We ran r2SCAN on IrN2 (space group P21/c) (+1% uniaxial strain along [010]) and found that its V/N is 9.3 Å^3/atom.
When scandium aluminum gallium nitride (ScAl2Ga2N5) (space group I-4m2) is calculated with PBEsol, the theoretical lowest direct band-gap energy E_dir is 2.451 eV.
We ran PET-OMat-S (machine-learned potential) on scandium iridium tin germanide (Sc2Ir4SnGe) (space group P4/nmm) and found that its elastic stiffness c44 is 80.55 GPa, its Poisson's ratio from the Hill-averaged bulk and shear moduli is 0.319, its polycrystalline longitudinal elastic wave velocity vl is 4.597 km s⁻¹, its polycrystalline shear wave velocity is 2.372 km s⁻¹ and its Debye temperature from elastic constants is 312.5 K.
When Ta4IrRhAl6 intermetallic (space group P-3m1) is calculated with PET-OMAD-S (machine-learned potential) (remark: without LO-TO splitting), the top zone-centre optical mode is 530 cm^-1.
We ran MGGAC on rubidium potassium mercury telluride (RbKHgTe) (space group F-43m) (remark: doubtful) and found that its average electron effective mass is 0.42 m₀.
We ran HSE06 on Cs3MoO3Br3 (space group R3) and found that its theoretical density is 4.110 g/cm³, its average nearest-neighbor distance ⟨dNN⟩ is 2.545 Å, its length of lattice vector a is 7.700 Å, its c-axis lattice parameter is 18.47 Å and its mean distance between the Br site and its first-shell neighbors is 2.827 Å.
When Ca2LaNbO6 (space group P21/c) (+0.5% uniaxial strain along [001]) is calculated with HSE06, the theoretical lowest direct band-gap energy E_dir is 5.064 eV.
When FeNi9Zn2 intermetallic (space group P4/mmm) (at 5 GPa) is calculated with MGGAC, the theoretical VBM–CBM gap is 0.00 eV.
When lithium barium bismuth antimonide (Li2Ba2BiSb) (space group Imma) is calculated with LDA, the theoretical lowest direct band-gap energy E_dir is 0.466 eV.
We ran PBEsol on MgZr2Pt9 intermetallic (space group P4/mmm) (+2% biaxial strain in the (110) plane, other dimensions held) and found that its average DOS within approximately ±0.4 eV of the Fermi level is 0.561 states/eV per atom, its strain energy Es is 20.06 meV/atom and its avg. in-plane stress (+ = tension) is 9.691 GPa.
We ran CHGNet 0.3.0 (machine-learned potential) on V2Ti2O7 (space group Fd-3m) and found that its polycrystalline longitudinal elastic wave velocity vl is 7.665 km s⁻¹, its polycrystalline shear wave velocity is 3.453 km s⁻¹ and its Debye temperature from elastic constants is 531.2 K.
We ran B3PW91 on CdHfN2 (space group P3m1) (on the lattice of ZnHfN2) and found that its theoretical VBM–CBM gap is 3.43 eV.
When GeSiC (space group I-4m2) (-1.5% biaxial strain in the (001) plane) is calculated with r2SCAN, the average DOS within approximately ±0.2 eV of the Fermi level is 0.174 states/eV per atom, the strain energy Es is 4.445 meV/atom and the avg. in-plane stress (+ = tension) is -2.625 GPa.
When β-TeO2 (space group Pbca) is calculated with vdW-DF2, the average electron effective mass is 0.55 m₀.
When BaCa2NP (space group P4/mmm) (at 6 GPa) is calculated with HSE12s, the V/N is 22.5 Å^3/atom.
We ran PET-MAD-S 1.6 (machine-learned potential) on lanthanum tantalum phosphide (LaTaP2) (space group R-3m) and found that its elastic stiffness c44 is 94.12 GPa, its Poisson's ratio from the Hill-averaged bulk and shear moduli is 0.254, its polycrystalline longitudinal elastic wave velocity vl is 5.178 km s⁻¹, its polycrystalline shear wave velocity is 2.974 km s⁻¹ and its Debye temperature from elastic constants is 359.2 K.